formula & system & theory & remark & core-level Si 2p3/2 binding energy (from the vacuum level of the adsorbate-free surface, calibrated to one measured line) [eV] & core-level Si 2p3/2 binding-energy shift (relative to the substrate's own line) [eV] & initial-state part of the Si 2p3/2 shift (relative to the substrate's own line) [eV] & final-state (screening) part of the Si 2p3/2 shift (relative to the substrate's own line) [eV] \\
\hline
silicon (100) surface (2×1) whose dimers each carry one hydrogen atom and one OH group, with all the groups on the same side of the row & surface Si atom (bonded to H and 2 Si, and to C of the adsorbate; 1.4 Å below the adsorbate-free surface's top heavy atom) beside reacted acetic acid (inserted into a surface Si-Si bond), surface concentration Γ = 0.85 nm⁻² & r²SCAN ΔSCF on r²SCAN+rVV10 geometries & other products may be lower & 104.04 & 0.46 & 0.00 & 0.46 \\